Calculated properties

Within Meep, on r2SCAN with the gap of HSE06, NiTi2O5 [Cmcm] is found to have a wire-grid polarisation extinction ratio for 248 nm light of 16.0 dB and a wire grid polarizer transmission (248 nm) of 58 %. beta-germanium telluride (gap: own, wavelength: 248, period: 100, width: 30, height: 150) was studied in Meep, on r2SCAN+rVV10, where its wire-grid polarisation extinction ratio for 248 nm light equals 8.0 dB and its wire grid polarizer transmission (248 nm) equals 40 %.